crystal & case & method & remark & shortest bond from adsorbate C to surface Mo [Å] & longest C-H bond length within the adsorbate [Å] \\
\hline
CH3 adsorbed on Mo(321) precovered with 3.0 (CH3)3CN per nm² & 1.67 nm² cell & rev-vdW-DF2 & the layer has a lower arrangement that the search missed; the search may have missed a lower arrangement of the layer & 2.26 & 1.12 \\